{"formula": "BeY2Si2", "sg": "C2/m, No. 12", "xc": "r²SCAN", "computed E_gap [eV]": 0.0}
{"formula": "Zr2Ta2Mn3", "sg": "P3m1", "xc": "r²SCAN", "computed E_gap [eV]": 0.0}
{"formula": "CaY2Po4", "sg": "C2/m", "xc": "HSE06", "computed E_gap [eV]": 1.2}
{"formula": "SnZrMgO4", "sg": "Pc, No. 7", "xc": "r²SCAN+rVV10", "computed E_gap [eV]": 2.2}